Q: What does HSE06-D3(BJ)//r2SCAN+rVV10 give for the etch step (*O)SiF3 + HF(g) + H2O(g) → *OH + H2O(g) + SiF4(g) (HF breaking the last Si-O back bond, with H2O as the proton's relay; once the site has reacted with 2 HF) on amorphous SiO2 terminated with free OH groups at 1.4 per nm² (four-coordinate Si site, Si-F = 1.56/1.57/1.58 Å and Si-O = 1.59 Å in the initial state, 1.59 Å bond dissociates, 1.45 nm² periodic cell) (remark: r2SCAN+rVV10 missed its lab check on barriers; one patch of a glass that a learned potential made; one site of one small amorphous model; the surface is metastable, as it has a lower form)?
A: The activation barrier (from the adsorbed state) is 0.51 eV, the transition-state energy (relative to the separated reactants) is -0.71 eV, the reverse barrier (from the adsorbed products) is 0.36 eV and the overall barrier (largest rise from any state to a later one, desorption included) is 1.28 eV.

Task: estimate the transition-state theory on r2SCAN+rVV10 result for the reaction SbH3(g) → SbH2* + H* (dissociative adsorption) at the two atoms of one dimer (bare Ge and bare Ge) on Ge(001)-(2×1):Cl surface, apart from the reacting sites (in-plane supercell area 2.56 nm²) (remark: this method missed its lab check on barriers).
Answer: log10 of the rate constant of crossing the barrier in s⁻¹ (from the adsorbed state, 300 °C) 6.9, log10 of the rate constant of crossing the barrier in s⁻¹ (from the adsorbed state, 400 °C) 7.8 and log10 of the rate constant of crossing the barrier in s⁻¹ (from the adsorbed state, 500 °C) 8.4

Q: What does r2SCAN ΔSCF on HSE06 geometries give for an O atom (bonded to 3 Ga at 1.89 to 2.09 Å and 1 In at 2.41 Å; 2.3 Å from the defect's centre; 6.5 Å into the amorphous InGa3Zn2O8 from the interface) at an O vacancy (charge 0; 6.5 Å into the amorphous InGa3Zn2O8 from the interface) in a stack of amorphous Al2O3 on an amorphous InGa3Zn2O8 substrate (remark: atoms' shifts narrowly missed their lab check; one small model of the interface)?
A: The core-level O 1s binding-energy shift (relative to the mean line inside the amorphous InGa3Zn2O8 without the defect) is 0.30 eV.

Q: What does r2SCAN+rVV10 give for α-PbO2-type TiO2 with 1 In for Ti and 1 V for Ti in 16 formula units (lowest arrangement found, stress-free) (remark: this method missed its lab check; these methods wrongly put other TiO2 phases below rutile; the α-PbO2-type cell's phonons weren't tested)?
A: The energy relative to the rutile phase is -39.2 meV per formula unit.

Q: What does optB88-vdW//rev-vdW-DF2 give for H2O adsorbed on Mo(321) in the presence of 1.2 preadsorbed ethylbenzene molecules per nm² (1.67 nm² cell, PhEt: ethylbenzene) (remark: the same calculation in rev-vdW-DF2 missed its lab check on clean surfaces)?
A: The adsorption energy (negative if bound) is -0.85 eV.

Task: estimate the r2SCAN+rVV10 result for a C atom (bonded to 3 H and N; one of 4 alike) of intact adsorbed SiMe2(NMe2)2 on bare hexagonal La2O3(0001) (coverage 0.83 per nm²).
Answer: shortest bond length C-H 1.09 Å, longest bond length C-H 1.10 Å, bond length C-N 1.46 Å and height above the adsorbate-free surface's top heavy atom 2.8 Å

Task: estimate the DD-PBE0 on HSE06 geometries result for Au on Si's site next to Sb on Si's site in diamond cubic Si [Fd-3m] (charge 0, spin 1, about C3v symmetry, nucleus: Au with 3 Si at 2.39 to 2.40 Å and 1 Sb at 2.62 Å, part of the defect and with the most spin) (remark: transition-metal guests' couplings missed their lab check; the ground state is unsure; the orbital term is left out, and may be large).
Answer: isotropic ¹⁹⁷Au hyperfine coupling a -34.7 MHz and axial ¹⁹⁷Au hyperfine coupling b (A∥ = a + 2b) -10.0 MHz

Q: What does PBEsol ΔSCF on r2SCAN+rVV10 geometries give for an O atom (in CO; bonded to C; accepting an H bond from N) of reacted CO (turned into CH2NO (with NH2 from the slab, on Ga)) on (10-10)-oriented GaN whose outermost Ga atoms each carry one NH2 and whose outermost N atoms each carry one H (adsorption density 1.01 nm⁻²) (remark: its lab check passed, but had no case like this; other products may be lower)?
A: The core-level O 1s binding energy (from the vacuum level of the adsorbate-free surface, calibrated to one measured line) is 535.43 eV.